SCAN+rVV10 run on Ag3NO3Se [R3c], Sn substituting for Se, 1 in 4 (remark: doubtful: it includes the strain energy of another functional's geometry) finished: substitutional energy = -0.16 eV
MACE-MPA-0 (machine-learned potential) run on MoIr2 [Pnma], Pt substituting for Ir (site 2 of 2), 1 in 16 finished: substitutional energy = 0.15 eV
r2SCAN+D3(BJ)-ATM run on WSTe [P-6m2], Cl at the Te position, 1 in 8 finished: substitutional energy = -0.76 eV
OFR2 run on Pd5SnP [P4/mmm], Sb substituting for Sn, 1 in 4 (remark: doubtful: it includes the strain energy of another functional's geometry) finished: substitutional energy = 0.64 eV
HSE06 hybrid DFT run on TiRhAs [P31m], Mg at the Ti position, 1 in 9 finished: substitutional energy = 1.13 eV
r2SCAN+rVV10 run on Sr3Mg2In9 [C2/m], Si at the In position (8-fold site), 1 in 18 finished: substitutional energy = 1.05 eV
DFT (PBEsol) run on Ti4Pd [I4/mmm], Ta substituting for Ti (next to 1 Pd and 13 Ti), 1 in 20 finished: substitutional energy = -0.03 eV
DFT (PBEsol) run on SnGe11 [R3], P substituting for Ge (site 2 of 7), 1 in 44 (remark: doubtful) finished: substitutional energy = 0.47 eV
GAM run on W3MoS3Te5 [P1], P at the S position (site 3 of 3), 1 in 6 (remark: doubtful: it includes the strain energy of another functional's geometry) finished: substitutional energy = 1.15 eV
r2SCAN meta-GGA run on Ga7P4As2Sb [R3m], Mg at the Ga position (site 3 of 7), 1 in 21 finished: substitutional energy = -0.05 eV
DFT (PBEsol) run on KBe2BO3F2 [R32], Ba substituting for K, 1 in 4 finished: substitutional energy = 0.84 eV
r2SCAN meta-GGA run on SrLaNiO4 [I4mm], Sn at the Ni position, 1 in 5 finished: substitutional energy = -1.70 eV